Calculated properties

With DFT (r2SCAN), we obtain for the (41-53) face of Zr6CI12 in R-3 a surface energy per unit area of 0.1 J m-2.

Calculations on the (30-31) face of YRu3B2 in P6/mmm with DFT (r2SCAN) yield a surface energy per unit area of 2.4 J m-2.

With DFT (r2SCAN), we obtain for the (331) surface of IrPdB in Fdd2 a surface energy per unit area of 2.1 J m-2.

With r2SCAN+rVV10, we obtain for the (10-1) face of Mg4CoNi2C5 in P-1 a surface energy per unit area of 1.0 J m-2.

Calculations on the (010) face of Y2AlTe in Cmcm with DFT (r2SCAN) yield a surface energy per unit area of 0.3 J m-2.

Calculations on the (10-10) face of InSnBr3 in R3c with r2SCAN+rVV10 (remark: perhaps lowered by a distortion) yield a surface energy per unit area of 0.2 J m-2.

Calculations on the (130) face of Hf3ZnN in Cmcm with r2SCAN+rVV10 yield a surface energy per unit area of 2.2 J m-2.

Calculations on the (0001) face of Al6C3N2 in R-3m with DFT (r2SCAN) yield a surface energy per unit area of 0.9 J m-2.

Calculations on the (01-18) face of ordered Hg0.5Zn0.5Te0.5S0.5 in R3m with r2SCAN+rVV10 yield a surface energy per unit area of 0.4 J m-2.

Calculations on the (11-24) face of YRh3 in P63/mmc with DFT (r2SCAN) yield a surface energy per unit area of 2.0 J m-2.

Calculations on the (201) face of CaSc2Te4 in C2/m with r2SCAN+rVV10 yield a surface energy per unit area of 0.5 J m-2.

Calculations on the (100) surface of Zr3O3N2 in Cmcm with r2SCAN+rVV10 yield a surface energy per unit area of 1.4 J m-2.